Computed values

At the GGA-PBEsol level, AlGaLa2O6 [R-3, no. 148] shows an energy relative to the composition-weighted average of LaGaO3 and LaAlO3 in their R-3c forms of 3.860 meV atom⁻¹.